Calculations on Cs₃WO₃F₃ (R3) with GGA-PBEsol yield a shear modulus (Hill average) of 9.20 GPa, a Young's modulus (Hill average) of 25.13 GPa, an elastic constant C11 of 45.18 GPa, an elastic constant C12 of 30.00 GPa, an elastic constant C13 of 25.22 GPa and an elastic constant C33 of 33.99 GPa.
Calculations on ZnAs2 (I4122) with GGA-PBEsol (remark: without LO-TO splitting) yield a highest zone-center phonon frequency of 258 cm⁻¹.
With GAM, we obtain for IrSi₂ (Pnnm) a density of states within about 0.4 eV of the Fermi level of 0.296 states/eV per atom.
Calculations on BaAu₃ (R3̄m) with GGA-PBEsol (remark: doubtful) yield a mean Fermi velocity of 7.065 10⁵ m/s.